- non-crystalline InGaZnO₄, O atom (bonded to 1 In, 1 Ga and 2 Zn; 3.91 Å from the defect) at interstitial H (charge -1; as a hydroxyl; nearest metals Ga at 2.4 Å, Ga at 2.5 Å, Ga at 2.7 Å, In at 2.8 Å and Ga at 2.9 Å): HSE06 on r²SCAN geometries (remark: such values missed their lab check; a learned potential made the glass; it may ionize in a larger cell; metals trap two of the electrons, and in HSE06 such forms are almost never as stable as charge +1) ¹⁷O C_Q -2.96 MHz